Computed values

Bi3SeTe2 (P-3m1) | r2SCAN+rVV10 | plasma frequency 0.54 eV | rms Fermi velocity 3.07 ×10⁵ m/s | resistivity times mean free path 592 ×10⁻¹⁶ Ω m² | lowest plasma frequency 0.32 eV | highest plasma frequency 0.62 eV | resistivity times mean free path along best axis 454 ×10⁻¹⁶ Ω m²